DFT results

r2SCAN+rVV10 gives a 4-atom W cluster on bare WC(0001), ending in W (lowest flat-lying form) a shortest W-W distance in the cluster of 2.50 Å, a distance to the nearest surface W atom of 2.54 Å, a net atomic charge summed over the cluster, Bader method of -0.55 e, a net spin magnetisation of the cluster by Hirshfeld partitioning of 0.0 μ_B and an adhesion energy of the cluster to the support, without cluster relaxation energy (positive = attractive) of 15.57 eV.
r2SCAN+rVV10 gives tungsten cluster (n = 3) on a bare TiC(100) substrate (lowest flat-lying form) a shortest W-W distance in the cluster of 2.28 Å, a distance to the nearest surface C atom of 1.98 Å, a net atomic charge summed over the cluster, Bader method of 1.17 e, a net spin magnetisation of the cluster by Hirshfeld partitioning of 0.0 μ_B and an adhesion energy of the cluster to the support, without cluster relaxation energy (positive = attractive) of 10.21 eV.
r2SCAN+rVV10 predicts that the W cluster of 4 atoms on the hydroxylated α-Al₂O₃(0001) surface, with 15.3 bridging OH per nm² (lowest heaped or upright form) (remark: may include a change of the surface itself) has a shortest W-W distance in the cluster of 2.32 Å, a distance to the nearest surface O atom of 2.17 Å, a net atomic charge summed over the cluster, Bader method of 0.17 e, a net spin magnetisation of the cluster by Hirshfeld partitioning of 1.8 μ_B and an adhesion energy of the cluster to the support, without cluster relaxation energy (positive = attractive) of 3.14 eV.
r2SCAN+rVV10 gives a 2-atom W cluster on bare Ge(100), with buckled dimers (p(2×2)) (lowest form found, including any reaction with the surface) (remark: may include a change of the surface itself; an atom lies within the surface; it reacts with the surface, and a lower structure may well be missing) a shortest W-W distance in the cluster of 2.75 Å, a distance to the nearest surface Ge atom of 2.49 Å, a net atomic charge summed over the cluster, Bader method of 0.84 e, a net spin magnetisation of the cluster by Hirshfeld partitioning of 1.3 μ_B and an adhesion energy of the cluster to the support, without cluster relaxation energy (positive = attractive) of 9.25 eV.
r2SCAN+rVV10 predicts that a 5-atom W cluster on monolayer WS2 (lowest flat-lying form) has a shortest W-W distance in the cluster of 2.30 Å, a distance to the nearest surface S atom of 2.34 Å, a net atomic charge summed over the cluster, Bader method of 1.26 e, a net spin magnetisation of the cluster by Hirshfeld partitioning of 0.4 μ_B and an adhesion energy of the cluster to the support, without cluster relaxation energy (positive = attractive) of 4.85 eV.
r2SCAN+rVV10 gives a 4-atom W cluster on monolayer 1T-HfS2 (lowest heaped or upright form) a shortest W-W distance in the cluster of 2.40 Å, a distance to the nearest surface S atom of 2.39 Å, a net atomic charge summed over the cluster, Bader method of 1.88 e, a net spin magnetisation of the cluster by Hirshfeld partitioning of 0.0 μ_B and an adhesion energy of the cluster to the support, without cluster relaxation energy (positive = attractive) of 8.87 eV.
r2SCAN+rVV10 gives a 4-atom tungsten cluster supported on β-Si₃N₄(101̄0) bearing 4.5 NH₂ and 4.5 NH per square nanometre (lowest heaped or upright form) a shortest W-W distance in the cluster of 2.35 Å, a distance to the nearest surface H atom of 2.27 Å, a net atomic charge summed over the cluster, Bader method of 0.23 e, a net spin magnetisation of the cluster by Hirshfeld partitioning of 0.1 μ_B and an adhesion energy of the cluster to the support, without cluster relaxation energy (positive = attractive) of 4.43 eV.
r2SCAN+rVV10 predicts that W_2 on the α-cristobalite SiO₂(101) surface, surface F concentration 4.9 nm⁻² (lowest heaped or upright form) has a shortest W-W distance in the cluster of 2.10 Å, a distance to the nearest surface O atom of 3.10 Å, a net atomic charge summed over the cluster, Bader method of 0.09 e, a net spin magnetisation of the cluster by Hirshfeld partitioning of 0.2 μ_B and an adhesion energy of the cluster to the support, without cluster relaxation energy (positive = attractive) of 0.29 eV.